crystal, symmetry, system, method, result
Mo3Sn, Pm-3n, lattice parameters set to Mo3Al values, HSE, calculated band gap 0.0 eV
RbCdP, P-6m2, -, GGA-PBEsol, shear modulus (Hill average) 19.70 GPa; Young's modulus (Hill average) 49.15 GPa; elastic constant C11 92.60 GPa; elastic constant C12 36.50 GPa; elastic constant C13 7.53 GPa
Mg6TiO8, Fm-3m, +1.5% [001] uniaxial strain, r2SCAN+rVV10, volume 10 Å³/atom
W2AlC, Cm, -, HSEsol, calculated band gap 0.0 eV